Within DFT-PBEsol, GaAuFe2 [Fm-3m, cubic] is found to have a net spin moment of 1.11 μ_B/atom.
AlRuLa2O6 [I4/m, tetragonal] was studied in DFT-r2SCAN, where its net spin moment equals 0.10 μ_B/atom.
Within DFT-PBE, BaSrLaRuO6 [R3] (-1.5% biaxial strain in the (0001) plane) is found to have a net spin moment of 0.30 μ_B/atom.
MnSnS2 [C2/m] was studied in DFT-PBEsol, where its net spin moment equals 0.00 μ_B/atom.
Mn2Pb2Te5 [P-3m1, trigonal] was studied in rVV10, where its net spin moment equals 0.91 μ_B/atom.
FeSbS2Te2 [P-6m2, hexagonal] was studied in DFT-PBE, where its net spin moment equals 0.23 μ_B/atom.
CrCoBr4 [Cmmm] (at 2 GPa) was studied in DFT (LDA), where its net spin moment equals 0.17 μ_B/atom.
Within DFT-PBEsol, TiCu2Ni [F-43m, cubic] (constrained to the AgCu2Ti lattice) is found to have a net spin moment of 0.00 μ_B/atom.
Within LAK, PtMn [P4/mmm, tetragonal] (remark: doubtful: it relaxed to a cell whose proportions differ from the given one's by over 8%) is found to have a net spin moment of 0.00 μ_B/atom.
Sn3VS8 [P2/m, monoclinic] (-1.6% [010] uniaxial strain) was studied in DFT-r2SCAN, where its net spin moment equals 0.08 μ_B/atom.
Within DFT-PBEsol, B2 ZrCu (+0.8% [110] uniaxial strain) (remark: doubtful) is found to have a net spin moment of 0.09 μ_B/atom.
CuZnCl4 [P-4m2] (-2.25% biaxial strain in the (001) plane, other dimensions held) was studied in PBE+D3(BJ), where its net spin moment equals 0.13 μ_B/atom.
Ga2FeTe4 [P-42m, tetragonal] (ε_biax = +2% in the (001) plane) was studied in DFT-PBEsol (remark: not the ground state), where its net spin moment equals 0.55 μ_B/atom.
BiFe [Cmcm, orthorhombic] was studied in rSCAN (remark: not the ground state), where its net spin moment equals 0.00 μ_B/atom.
Within DFT (LDA), a 2D slab of Cr4S3OBr4 (ε_biax = +0.5% in plane) is found to have a net spin moment of 1.00 μ_B/atom.
Within DFT-PBE, Ni4PdFe3Mn2 [P4mm, tetragonal] (+1% [110] uniaxial strain) is found to have a net spin moment of 1.85 μ_B/atom.